ZnHPO4·H2O [P-1, No. 2]
functional: hybrid DFT (HSE06)
theoretical electronic band gap of a single layer: 6.07 eV

CdI2-type TiCl2(0001) surface, Cl-terminated, with Ti beneath
functional: r2SCAN+U+rVV10
Ti magnetic moment (topmost sites, within atomic spheres): 1.54 Bohr magnetons

MnP-type RhSb, V_Sb^0, Sb-rich
functional: DFT (r2SCAN)
defect formation energy: 2.1 eV

BiSbO3(100) surface [Pnnm, No. 58], Bi-terminated, with Sb beneath
functional: r2SCAN+rVV10
surface energy σ: 0.3 J m⁻²

SrCu0.5Ag0.5SF [P4/nmm, No. 129], substitutionally disordered alloy
functional: DFT (r2SCAN)
remark: The cell didn't keep the structure that is given, since its atoms moved up to 1.3 Å from their sites and the atoms of one kind of site moved 0.43 Å together, so its values are those of a distorted form
mixing energy: 7.5 meV per atom
regular solution parameter Ω: 0.121 eV per shared site
density: 5.03 g/cm³
excess volume relative to Vegard's law: 4.1 %

PbAs2O6 [P-31m, No. 162], Mn_As
functional: r2SCAN with HSE06 band edges
remark: further charges may be stable
no-phonon line energy for hole trapping by the defect in charge state -2: 3.03 eV
Franck–Condon shift for hole capture at charge -2: 1.30 eV
average phonon energy ⟨ħω⟩ for hole trapping at a defect of charge -2: 57 meV
Huang–Rhys factor S (lower bound, hole capture, q = -2): 22.9
classical nonradiative hole-trapping barrier (defect charge -2 before capture): 0.57 eV
emission peak energy for radiative hole capture in charge state -2: 1.73 eV

Ba2Cd(HPO4)2(H2PO4)2(001) surface [P21/c, No. 14], terminated by O (out of BaO), with 2 H beneath, from the bulk band edges
functional: hybrid DFT (HSE06)
E_vac − E_VBM: 9.3 eV

La7Pd3(10-11) surface [P63mc, No. 186], terminated by La (out of 3 La), with LaPd2 beneath and, on the other side, Pd-terminated, with 2 La (out of 3 La) and 2 La beneath
functional: DFT (r2SCAN)
surface energy γ̄ (mean of top and bottom surfaces): 0.91 J m⁻²
mean tensile surface stress averaged over in-plane directions: 0.6 N/m

diamond cubic Si [Fd-3m, No. 227], (Sn_Si + C_i) complex
functional: hybrid DFT (HSE06)
defect magnetic moment μ in the q = +1 state: 1 Bohr magnetons
defect magnetic moment μ in the q = 0 state: 0 Bohr magnetons
defect magnetic moment μ in the q = -1 state: 1 Bohr magnetons

La4Si2O7Se3 [I41/amd, No. 141], V_La, 16h site at (0, 0.01, 0.33), under the most favorable growth conditions for the defect
functional: r2SCAN with HSE06 band edges
remark: further charges may be stable
formation energy with the Fermi level at midgap: 0.22 eV

Sr2Pd3Ge(01-12) surface [R-3m, No. 166], terminated by a half-occupied layer of PdGe, with Sr beneath
functional: DFT (r2SCAN)
half the trace of the surface stress tensor (tensile positive): 1.6 N/m

LiBO2 [I-42d, No. 122], Si_B
functional: r2SCAN with HSE06 band edges
emission FWHM at 300 K for hole capture in charge state 0: 1.21 eV